First-principles data

LAK predicts that NaBiO3 (space group R3c) (started as R3c) (remark: doubtful: it includes the strain energy of another functional's geometry) has a relative energy vs. the R3̄c polymorph of -14.11 meV/atom.
r²SCAN predicts that ferroelectric LiNbO3 (space group R3c) (started as Cc) has a relative energy vs. the R3̄c polymorph of -32.46 meV/atom.
LAK gives InF₃ (space group #150) (remark: doubtful: it includes the strain energy of another functional's geometry) a relative energy vs. the R3̄c polymorph of 24.51 meV/atom.
MACE-MPA-0 (machine-learned potential) gives Al₂O₃ (space group #148) a relative energy vs. the R3̄c polymorph of 62.59 meV/atom.
PBE+D3(BJ) predicts that GaLaSe₃ (space group #161) (remark: doubtful: it includes the strain energy of another functional's geometry) has a relative energy vs. the R3̄c polymorph of 44.12 meV/atom.
vdW-DF-cx predicts that cubic GaLaO₃ has a relative energy vs. the R3̄c polymorph of 48.03 meV/atom.
SevenNet-0 (machine-learned potential) gives NbCuO₃ (space group #12) a relative energy vs. the R3̄c polymorph of -18.92 meV/atom.
MACE-MPA-0 (machine-learned potential) predicts that LiBiO3 (space group R-3) has a relative energy vs. the R3̄c polymorph of -2.37 meV/atom.
SCAN predicts that cubic AlLaO₃ (remark: doubtful: it includes the strain energy of another functional's geometry) has a relative energy vs. the R3̄c polymorph of 3.82 meV/atom.
PBEsol+U gives YTiO3 (space group P63/mmc) (remark: doubtful: it includes the strain energy of another functional's geometry) a relative energy vs. the R3̄c polymorph of 8.03 meV/atom.